{"formula": "strontium tantalum nitride Sr2TaN3", "sg": "C2/c, #15", "case": "neutral N vacancy defect, N-rich chemical potentials", "xc": "DFT (r2SCAN)", "formation energy [eV]": 3.75}
{"formula": "vanadium rhenium nitride VRe5N3", "sg": "P6_3mc, #186", "case": "neutral N vacancy defect, N-rich chemical potentials", "xc": "DFT (r2SCAN)", "formation energy [eV]": 0.29}
{"formula": "intermetallic YIr3", "sg": "Pbcm, #57", "case": "neutral Ir vacancy defect, Ir-rich chemical potentials", "xc": "DFT (r2SCAN)", "formation energy [eV]": 0.46}
{"formula": "potassium barium bismuth iodide KBa2BiI2", "sg": "R-3m, #166", "case": "neutral I vacancy defect, I-rich chemical potentials", "xc": "r²SCAN+rVV10", "formation energy [eV]": 3.87}